Simulation summary

Calculations on Al<sub>4</sub>As<sub>4</sub>CdS in R3m, No. 160 with r²SCAN yield a mean on site force constant (Cd) of 94 N/m, a mean on site force constant (Al) of 162 N/m, a mean on site force constant (As) of 174 N/m and a mean on site force constant (S) of 139 N/m.
With r²SCAN, we obtain for CaCu3Ru4O12 in Im-3 a mean on site force constant (Ca) of 67 N/m, a mean on site force constant (Cu) of 257 N/m, a mean on site force constant (Ru) of 411 N/m and a mean on site force constant (O) of 201 N/m.
With r2SCAN+rVV10, we obtain for CdHgS<sub>2</sub> in P3m1, No. 156 a mean on site force constant (Hg) of 70 N/m, a mean on site force constant (Cd) of 96 N/m and a mean on site force constant (S) of 121 N/m.
Calculations on AlGaLa<sub>2</sub>O<sub>6</sub> in C2/m, No. 12 with r²SCAN yield a mean on site force constant (La) of 189 N/m, a mean on site force constant (Ga) of 294 N/m, a mean on site force constant (Al) of 304 N/m and a mean on site force constant (O) of 190 N/m.
Calculations on Ca<sub>2</sub>HfS<sub>5</sub>Zn in Cmc2<sub>1</sub>, No. 36 with r²SCAN yield a mean on site force constant (Ca) of 67 N/m, a mean on site force constant (Zn) of 113 N/m, a mean on site force constant (Hf) of 168 N/m and a mean on site force constant (S) of 119 N/m.
With r²SCAN, we obtain for TmZn<sub>2</sub> in Imma, No. 74 a mean on site force constant (Tm) of 87 N/m and a mean on site force constant (Zn) of 87 N/m.
With r2SCAN+U, we obtain for CoMg<sub>6</sub>O<sub>8</sub>Zn in P4/mmm, No. 123 a mean on site force constant (Mg) of 183 N/m, a mean on site force constant (Zn) of 152 N/m, a mean on site force constant (Co) of 199 N/m and a mean on site force constant (O) of 186 N/m.
With r2SCAN+U, we obtain for FeO<sub>6</sub>RuSr<sub>2</sub> in C2/m, No. 12 a mean on site force constant (Sr) of 99 N/m, a mean on site force constant (Fe) of 217 N/m, a mean on site force constant (Ru) of 548 N/m and a mean on site force constant (O) of 174 N/m.
With r²SCAN, we obtain for CuFe<sub>2</sub>InSe<sub>4</sub> in I-42m, No. 121 a mean on site force constant (Cu) of 65 N/m, a mean on site force constant (Fe) of 106 N/m, a mean on site force constant (In) of 131 N/m and a mean on site force constant (Se) of 127 N/m.
Calculations on LaO<sub>9</sub>V<sub>3</sub> in C222<sub>1</sub>, No. 20 with r²SCAN yield a mean on site force constant (La) of 146 N/m, a mean on site force constant (V) of 782 N/m and a mean on site force constant (O) of 251 N/m.
With r²SCAN, we obtain for CoRu<sub>7</sub> in P-6m2, No. 187 a mean on site force constant (Co) of 152 N/m and a mean on site force constant (Ru) of 235 N/m.
With r2SCAN+rVV10, we obtain for 2H-MoSe2 in P63/mmc a mean on site force constant (Mo) of 351 N/m and a mean on site force constant (Se) of 189 N/m.